Calculated properties

AgScS2 in P-421m was studied in PET-OMAD-S (machine-learned potential), where its elastic stiffness constant C44 equals 41.41 GPa, its Poisson's ratio from the Hill-averaged bulk and shear moduli equals 0.291, its isotropic aggregate VP equals 5.072 km s⁻¹, its transverse sound velocity vt of the polycrystalline aggregate equals 2.754 km s⁻¹ and its Debye characteristic temperature from elastic data equals 346.2 K.
Within MACE-MPA-0 (machine-learned potential), Cu4Ni6LuLa in P6/mmm is found to have an elastic stiffness constant C44 of 55.67 GPa, a highest Γ-point phonon frequency of the simulation cell of 289.9 cm^-1, an E_mix (ref. LaNi3Cu2 and LuNi3Cu2, both P6/mmm) of 2.431 meV/atom, a Poisson's ratio from the Hill-averaged bulk and shear moduli of 0.292, an isotropic aggregate VP of 4.702 km s⁻¹ and a transverse sound velocity vt of the polycrystalline aggregate of 2.546 km s⁻¹.
Sr2Au in I4/mcm was studied in PET-MAD-S 1.6 (machine-learned potential), where its elastic stiffness constant C44 equals 5.82 GPa, its Poisson's ratio from the Hill-averaged bulk and shear moduli equals 0.325, its isotropic aggregate VP equals 2.622 km s⁻¹, its transverse sound velocity vt of the polycrystalline aggregate equals 1.335 km s⁻¹ and its Debye characteristic temperature from elastic data equals 135.0 K.
Within MACE-MPA-0 (machine-learned potential), SrSb2SnO6 in R3 is found to have an elastic stiffness constant C44 of 6.42 GPa, a highest Γ-point phonon frequency of the simulation cell of 630.9 cm^-1, a Poisson's ratio from the Hill-averaged bulk and shear moduli of 0.340, an isotropic aggregate VP of 3.202 km s⁻¹, a transverse sound velocity vt of the polycrystalline aggregate of 1.578 km s⁻¹ and a Debye characteristic temperature from elastic data of 200.8 K.
Within EAM (force field), AuNiPdTi in I-4m2 is found to have an elastic stiffness constant C44 of 59.43 GPa, a Poisson's ratio from the Hill-averaged bulk and shear moduli of 0.383, an isotropic aggregate VP of 4.066 km s⁻¹, a transverse sound velocity vt of the polycrystalline aggregate of 1.768 km s⁻¹ and a Debye characteristic temperature from elastic data of 239.0 K.
Within MACE-MPA-0 (machine-learned potential), Ca2AuCu in P4/mmm is found to have an elastic stiffness constant C44 of 23.13 GPa, a Poisson's ratio from the Hill-averaged bulk and shear moduli of 0.275, an isotropic aggregate VP of 3.454 km s⁻¹, a transverse sound velocity vt of the polycrystalline aggregate of 1.926 km s⁻¹ and a Debye characteristic temperature from elastic data of 223.0 K.
Within PET-OMAD-S (machine-learned potential), Zn4Cu2Ag in I4/mmm is found to have an elastic stiffness constant C44 of 18.52 GPa and a Poisson's ratio from the Hill-averaged bulk and shear moduli of 0.382.
GaPdO2 in R-3m was studied in SevenNet-0 (machine-learned potential), where its elastic stiffness constant C44 equals 39.35 GPa, its Poisson's ratio from the Hill-averaged bulk and shear moduli equals 0.338, its isotropic aggregate VP equals 5.849 km s⁻¹, its transverse sound velocity vt of the polycrystalline aggregate equals 2.894 km s⁻¹ and its Debye characteristic temperature from elastic data equals 426.0 K.
Within PET-OMat-S (machine-learned potential), AuCoBa2N in P4/mmm is found to have an elastic stiffness constant C44 of 17.87 GPa, a Poisson's ratio from the Hill-averaged bulk and shear moduli of 0.309, an isotropic aggregate VP of 3.612 km s⁻¹, a transverse sound velocity vt of the polycrystalline aggregate of 1.898 km s⁻¹ and a Debye characteristic temperature from elastic data of 218.7 K.
Ga2CuAg in I4/mmm was studied in DFT-PBEsol, where its elastic stiffness constant C44 equals -12.10 GPa, its unscreened plasma energy averaged over polarisation directions equals 9.308 eV, its basal-plane Drude plasma energy ħω_p equals 9.597 eV, its ħω_p,c equals 8.704 eV, its direction-averaged resistivity scaling figure of merit (ρ0λ) equals 7.139 10⁻¹⁶ Ω m² and its basal-plane resistivity scaling figure of merit (ρ0λ) equals 6.705 10⁻¹⁶ Ω m².
NiVTi2 in P4/mmm was studied in hybrid DFT (HSE06), where its elastic stiffness constant C44 equals 58.10 GPa.
Ga3InBAs5 in R3m was studied in MACE-MPA-0 (machine-learned potential), where its elastic stiffness constant C44 equals 24.52 GPa, its Poisson's ratio from the Hill-averaged bulk and shear moduli equals 0.306, its calculated Vickers hardness (empirical relation) equals 4.333 GPa, its isotropic aggregate VP equals 4.479 km s⁻¹, its transverse sound velocity vt of the polycrystalline aggregate equals 2.366 km s⁻¹ and its Debye characteristic temperature from elastic data equals 277.0 K.
WTa5CN5 in P3m1 was studied in SevenNet-0 (machine-learned potential), where its elastic stiffness constant C44 equals 92.95 GPa, its Poisson's ratio from the Hill-averaged bulk and shear moduli equals 0.318, its isotropic aggregate VP equals 5.608 km s⁻¹, its transverse sound velocity vt of the polycrystalline aggregate equals 2.899 km s⁻¹ and its Debye characteristic temperature from elastic data equals 435.3 K.
ordered In0.5Ga0.125Al0.375As in P-4m2 was studied in PET-OMat-S (machine-learned potential), where its elastic stiffness constant C44 equals 39.90 GPa, its Poisson's ratio from the Hill-averaged bulk and shear moduli equals 0.266, its calculated Vickers hardness (empirical relation) equals 4.641 GPa, its isotropic aggregate VP equals 4.510 km s⁻¹, its transverse sound velocity vt of the polycrystalline aggregate equals 2.545 km s⁻¹ and its Debye characteristic temperature from elastic data equals 282.9 K.
LaSrNS in R3m was studied in PET-MAD-S 1.6 (machine-learned potential), where its elastic stiffness constant C44 equals 52.33 GPa, its Poisson's ratio from the Hill-averaged bulk and shear moduli equals 0.241, its isotropic aggregate VP equals 5.160 km s⁻¹, its transverse sound velocity vt of the polycrystalline aggregate equals 3.013 km s⁻¹ and its Debye characteristic temperature from elastic data equals 353.2 K.
Al4TeSeS2 in R3m was studied in PET-MAD-S 1.6+D3(BJ) (machine-learned potential), where its elastic stiffness constant C44 equals 8.58 GPa and its Poisson's ratio from the Hill-averaged bulk and shear moduli equals 0.240.
NiAg2In in I4/mmm was studied in MACE-MPA-0 (machine-learned potential), where its elastic stiffness constant C44 equals 36.16 GPa and its Poisson's ratio from the Hill-averaged bulk and shear moduli equals 0.406.
Within SevenNet-l3i5 (machine-learned potential), Ru2CaSiGe in I4mm is found to have an elastic stiffness constant C44 of 34.20 GPa, a Poisson's ratio from the Hill-averaged bulk and shear moduli of 0.329, an isotropic aggregate VP of 5.262 km s⁻¹, a transverse sound velocity vt of the polycrystalline aggregate of 2.659 km s⁻¹ and a Debye characteristic temperature from elastic data of 339.5 K.
VAg3Te4 in P-43m was studied in DFT (LDA), where its elastic stiffness constant C44 equals 7.77 GPa, its Poisson's ratio from the Hill-averaged bulk and shear moduli equals 0.326, its isotropic aggregate VP equals 2.471 km s⁻¹, its transverse sound velocity vt of the polycrystalline aggregate equals 1.257 km s⁻¹ and its Debye characteristic temperature from elastic data equals 136.5 K.
KGaSe2 in I-42d was studied in DFT-PBEsol, where its elastic stiffness constant C44 equals 13.37 GPa.
Within MACE-MPA-0 (machine-learned potential), Mo3Ta5 in P4/mmm is found to have an elastic stiffness constant C44 of 50.37 GPa, a Poisson's ratio from the Hill-averaged bulk and shear moduli of 0.369, an isotropic aggregate VP of 4.906 km s⁻¹, a transverse sound velocity vt of the polycrystalline aggregate of 2.232 km s⁻¹ and a Debye characteristic temperature from elastic data of 290.4 K.
Within MACE-MPA-0 (machine-learned potential), MgB2SiN4 in I-42m is found to have an elastic stiffness constant C44 of 159.8 GPa, a Poisson's ratio from the Hill-averaged bulk and shear moduli of 0.255, an isotropic aggregate VP of 11.11 km s⁻¹, a transverse sound velocity vt of the polycrystalline aggregate of 6.372 km s⁻¹ and a Debye characteristic temperature from elastic data of 1043 K.
La3ZnN3 in P4/mmm was studied in PET-OMat-S (machine-learned potential), where its elastic stiffness constant C44 equals 57.29 GPa, its Poisson's ratio from the Hill-averaged bulk and shear moduli equals 0.269, its isotropic aggregate VP equals 5.229 km s⁻¹, its transverse sound velocity vt of the polycrystalline aggregate equals 2.941 km s⁻¹ and its Debye characteristic temperature from elastic data equals 369.3 K.
Within PET-MAD-S 1.6 (machine-learned potential), Rb2MgI4 in I4/mmm is found to have an elastic stiffness constant C44 of 4.98 GPa, a Poisson's ratio from the Hill-averaged bulk and shear moduli of 0.279, an isotropic aggregate VP of 2.420 km s⁻¹, a transverse sound velocity vt of the polycrystalline aggregate of 1.340 km s⁻¹ and a Debye characteristic temperature from elastic data of 125.9 K.
HgCsRbTe in F-43m was studied in DFT-PBEsol, where its elastic stiffness constant C44 equals 10.83 GPa, its Poisson's ratio from the Hill-averaged bulk and shear moduli equals 0.281, its isotropic aggregate VP equals 2.083 km s⁻¹, its transverse sound velocity vt of the polycrystalline aggregate equals 1.151 km s⁻¹ and its Debye characteristic temperature from elastic data equals 111.4 K.
Cu5Pt in P-62m was studied in EAM (force field), where its elastic stiffness constant C44 equals 40.51 GPa, its Poisson's ratio from the Hill-averaged bulk and shear moduli equals 0.334, its isotropic aggregate VP equals 4.223 km s⁻¹, its transverse sound velocity vt of the polycrystalline aggregate equals 2.107 km s⁻¹ and its Debye characteristic temperature from elastic data equals 309.8 K.
Within Stillinger-Weber (force field), ordered HgS0.4Se0.2Te0.4 in R3m is found to have an elastic stiffness constant C44 of 16.15 GPa, a Poisson's ratio from the Hill-averaged bulk and shear moduli of 0.354, an isotropic aggregate VP of 2.996 km s⁻¹, a transverse sound velocity vt of the polycrystalline aggregate of 1.424 km s⁻¹ and a Debye characteristic temperature from elastic data of 155.6 K.
Within MACE-MPA-0 (machine-learned potential), AuNiRh4 in P4/mmm is found to have an elastic stiffness constant C44 of 95.19 GPa, a Poisson's ratio from the Hill-averaged bulk and shear moduli of 0.315, an isotropic aggregate VP of 4.940 km s⁻¹, a transverse sound velocity vt of the polycrystalline aggregate of 2.566 km s⁻¹ and a Debye characteristic temperature from elastic data of 352.0 K.
Within PET-OMat-S (machine-learned potential), RbNaMg2P2 in P4mm is found to have an elastic stiffness constant C44 of 7.95 GPa, a Poisson's ratio from the Hill-averaged bulk and shear moduli of 0.227, an isotropic aggregate VP of 3.866 km s⁻¹, a transverse sound velocity vt of the polycrystalline aggregate of 2.297 km s⁻¹ and a Debye characteristic temperature from elastic data of 257.1 K.
Within PET-OMat-S (machine-learned potential), MgCsRbBr2Cl2 in I4mm is found to have an elastic stiffness constant C44 of 4.42 GPa, a highest Γ-point phonon frequency of the simulation cell of 219.1 cm^-1, an E_mix (ref. RbCsMgCl4 and RbCsMgBr4, both I4mm) of -15.61 meV/atom, a Poisson's ratio from the Hill-averaged bulk and shear moduli of 0.284, an isotropic aggregate VP of 2.782 km s⁻¹ and a transverse sound velocity vt of the polycrystalline aggregate of 1.527 km s⁻¹.
ordered HgS0.25Se0.75 in P-4m2 was studied in DFT-PBEsol, where its elastic stiffness constant C44 equals 21.87 GPa, its Poisson's ratio from the Hill-averaged bulk and shear moduli equals 0.376, its isotropic aggregate VP equals 3.024 km s⁻¹, its transverse sound velocity vt of the polycrystalline aggregate equals 1.347 km s⁻¹ and its Debye characteristic temperature from elastic data equals 149.1 K.
magnesium boron nitride in P4/mmm was studied in PET-OMat-S (machine-learned potential), where its elastic stiffness constant C44 equals 33.75 GPa, its Poisson's ratio from the Hill-averaged bulk and shear moduli equals 0.291, its isotropic aggregate VP equals 8.173 km s⁻¹, its transverse sound velocity vt of the polycrystalline aggregate equals 4.434 km s⁻¹ and its Debye characteristic temperature from elastic data equals 664.1 K.